Calculated properties

With r²SCAN, we obtain for Pd₈Sr₂P in Amm2, no. 38 a PDOS(EF) of strontium 4d orbitals per eV per atom of Sr of 0.15, a PDOS(EF) of palladium 4d orbitals per eV per atom of Pd of 0.41 and a PDOS(EF) of phosphorus 3p orbitals per eV per atom of P of 0.35.

With r²SCAN, we obtain for Mn₅WV₄ in P4/mmm, no. 123 a density of electronic states at εF of 0.60 per eV per atom.

Calculations on Bi₂RhY in P4/nmm, no. 129 with r²SCAN+rVV10 yield a C_abs/V of a small sphere in water (400–700 nm) of 20 μm²/μm³ and a C_abs/V of a small sphere in water (700–1350 nm) of 5.1 μm²/μm³.

With r²SCAN, we obtain for Al₂Fe₇Sc₃ in R3̄m, no. 166 a calculated electronic band gap of 0.00 eV.